{"compound": "tetragonal BeHgTe4Zn2", "space_group": "I-42m", "method": "DFT (PBE)", "remark": "doubtful: it includes the strain energy of another functional's geometry", "energy relative to the Pmm2 order with 29% unlike pairs [meV/atom]": 0.426}